formula	space group	case	theory	valence band maximum below the vacuum level [eV]	expt.
zinc-blende gallium mononitride	F-43m	(110) surface, t_film = 9.5 Å	HSE06@PBE	6.66	GaN (P63mc): ionisation energy 7.5 eV (p-type; sum of electron affinity and band gap)
2H-CdI2	P-3m1	sheet, 4 layers	PBE+D3(BJ)	6.24	-